Formula  Symmetry  Method  Result
tetragonal EuSO₄  No. 88  r²SCAN  E_f -2.33 eV/atom
monoclinic La₂Y₄O₉  No. 12  GGA-PBE  density ρ 5.71 g/cc; crystal binding energy relative to isolated atoms 7.02 eV/atom